DFT results

HSE06 on r2SCAN geometries gives an O atom (bonded to 2 Ga and 1 Zn; 3.51 Å from the defect) at an O vacancy holding two H (charge +2; as one H on metal and a hydroxyl; the missing O was bonded to 2 Ga and 1 Zn; nearest metals Ga at 1.7 Å, Ga at 2.1 Å, Zn at 2.2 Å, Zn at 3.3 Å and Zn at 3.5 Å) in amorphous Ga-Zn oxide (Ga:Zn = 1:1) (remark: such values missed their lab check; a learned potential made the glass) a C_Q (e²qQ/h) of ¹⁷O of 5.30 MHz.
ωB97X-D3(BJ) predicts that gaseous ZnH2⁺ (doublet, cation of: zinc dihydride) has a center-to-ligand Zn-H separation of 1.633 Å and a H–Zn–H interatomic angle of 132 degrees.
r2SCAN + SOC + Boltzmann transport with a constant relaxation time predicts that Pd5AlI2 in I4/mmm (r2SCAN structure) (remark: the same calculation in r2SCAN missed its lab check on Hall coefficients for a constant mean free path; without dispersion, so weakly bound layers or chains may lie too far apart; so anisotropic that a polycrystal's value can lie far from the mean) has an ordinary Hall effect (OHE) coefficient in a weak a-axis magnetic field at 295 K (negative for electrons) of 0.907 ×10⁻¹⁰ m³/C, an ordinary Hall coefficient R_0 in the low-field limit (T = 295 K, H ∥ c, negative for electrons) of -15.6 ×10⁻¹⁰ m³/C and a directionally averaged low-field Hall coefficient R_0 at T = 295 K of -4.58 ×10⁻¹⁰ m³/C.
scalar-relativistic ωB97M-V gives a neutral Be atom interacting with a neutral Rh atom in vacuum (pair energy minus the sum of the isolated-atom energies, lowest state found) (remark: not checked against measurements) an E_int at R = 0.125 Å of 8312.3 eV, an E_int at R = 0.15 Å of 6016.1 eV, an E_int at R = 0.2 Å of 3539.2 eV, an E_int at R = 0.25 Å of 2290.2 eV, an E_int at R = 0.3 Å of 1530.8 eV and an E_int at R = 0.35 Å of 1044.7 eV.